Crystal	Symmetry	System	Theory	Density of states within about 0.4 eV of the Fermi level [states/eV per atom]
CaIrAl4Si2	P4/mmm, No. 123	neutral Si antisite on the Al site, 32-atom host supercell	r²SCAN+SOC	0.207
Ti2Pd2InGa	P-6m2	-	rev-vdW-DF2	0.732